Calculated properties

Within DFT-r2SCAN, orthorhombic LuBiO3 (Pnma) is found to have a gap slope with pressure of 7.2 meV/GPa, a theoretical gap slope with log volume of -0.98 eV, a theoretical least direct gap slope with log volume of -0.98 eV and a hydrostatic bulk modulus of 136 GPa.
hexagonal BaTa4O11 (P6_322) was studied in DFT-r2SCAN, where its gap slope with pressure equals 23.5 meV/GPa, its theoretical gap slope with log volume equals -4.30 eV and its hydrostatic bulk modulus equals 183 GPa.
Within r2SCAN+rVV10, triclinic C7H9CuNO7P2 (P-1) is found to have a gap slope with pressure of -3.1 meV/GPa, a theoretical gap slope with log volume of 0.08 eV, a theoretical least direct gap slope with log volume of 0.08 eV and a hydrostatic bulk modulus of 27.3 GPa.
monoclinic Ca2ScMoO6 (C2/m) was studied in r2SCAN+U, where its gap slope with pressure equals -6.6 meV/GPa, its theoretical gap slope with log volume equals 1.09 eV, its theoretical least direct gap slope with log volume equals 1.01 eV, its log moment slope with log volume equals 0.36 and its hydrostatic bulk modulus equals 164 GPa.
monoclinic La5Ta2O12 (C2/m) was studied in DFT-r2SCAN, where its gap slope with pressure equals -6.5 meV/GPa, its theoretical gap slope with log volume equals 0.92 eV, its theoretical least direct gap slope with log volume equals 0.95 eV, its log moment slope with log volume equals 0.84 and its hydrostatic bulk modulus equals 142 GPa.
Within r2SCAN+U, orthorhombic AgMnAuO4 (Imma) is found to have a gap slope with pressure of 16.0 meV/GPa, a theoretical gap slope with log volume of -2.05 eV, a theoretical least direct gap slope with log volume of -2.04 eV, a log moment slope with log volume of 0.47 and a hydrostatic bulk modulus of 127 GPa.
Ba3Mn3N5 (P-1) was studied in DFT-r2SCAN, where its gap slope with pressure equals -5.1 meV/GPa, its theoretical gap slope with log volume equals 0.37 eV, its theoretical least direct gap slope with log volume equals 2.12 eV, its log moment slope with log volume equals 0.80 and its hydrostatic bulk modulus equals 72.8 GPa.
tetragonal Ag2GaBSe4 (I-4) was studied in DFT-r2SCAN, where its gap slope with pressure equals 68.9 meV/GPa, its theoretical gap slope with log volume equals -4.57 eV, its theoretical least direct gap slope with log volume equals -4.05 eV and its hydrostatic bulk modulus equals 66.3 GPa.